| Formula | Space group | System | Functional | Remark | A_iso(²⁹Si) [MHz] | ²⁹Si dipolar hyperfine coupling T (A∥ = a_iso + 2T) [MHz] |
|---|---|---|---|---|---|---|
| diamond cubic Si | Fd-3m | Au on Si's site, charge 0, spin 1/2, about C1 symmetry, nucleus: Si with 3 Si at 2.30 to 2.39 Å and 1 Au at 2.41 Å, 3.82 Å from the atom with the most spin | PBEsol on HSE06 geometries | not the lowest state that a search found; the ground state is unsure; rough, as it's sensitive to the k-mesh; the isotropic part lacks core polarization | 9.48 | 1.57 |